At the r2SCAN on HSE06 geometries level, In on Ga's site next to a vacancy of Ga in beta-Ga2O3 (space group C2/m) (charge -1, spin 1, on the Ga site with 4 O at a mean 1.84 Å and the Ga site with 6 O at a mean 2.00 Å, about Cs symmetry, nucleus: Ga with 6 O at 1.92 to 2.10 Å, 8.52 Å from the atom with the most spin, mean of 2 alike) shows a quadrupole coupling eQVzz/h of ⁶⁹Ga of 11.8 MHz and a net spin on the atom (in its Voronoi cell) of -0.007 electrons.
According to DD-PBE0 on HSE06 geometries, the Mn-F pair (Mn_Ga–F_i) in GaN (charge -1, spin 2, about Cs symmetry, nucleus: Ga with 4 N at 1.96 to 2.01 Å and 1 F at 2.04 Å, 3.15 Å from the atom with the most spin, mean of 2 alike) has a quadrupole coupling eQVzz/h of ⁶⁹Ga of 6.70 MHz and a net spin on the atom (in its Voronoi cell) of 0.004 electrons.